Computed values

1. rhombohedral CaY₄Se₅ (R3̄m, #166): r2SCAN meta-GGA first-neighbor distance r(Y–Se) 2.84 angstrom, first-neighbor distance r(Ca–Se) 2.93 angstrom